formula & space group & case & functional & remark & result \\
\hline
quartz (silica) & P3$_2$21 & complex formed by Ga on the Si site and C on the Si site, charge -1, C1 symmetry, local vibrational mode: the highest of 5, mainly a stretch of O-C & RPBE at r2SCAN's lattice & its lab check passed, but had no case like this; may lie within the host's longitudinal optical band & ν$_{harm}$ 1201 cm-1 \\
diamond cubic silicon & Fd$\bar{3}$m & complex formed by a Ni interstitial defect and a substitutional N atom, charge +1, Cs symmetry, local vibrational mode: the only one found about its light atoms & RPBE at r2SCAN's lattice & the structure may be metastable in r2SCAN; further local modes may be missing & harmonic vibrational frequency (64-site supercell, single k-point) 605 cm-1 \\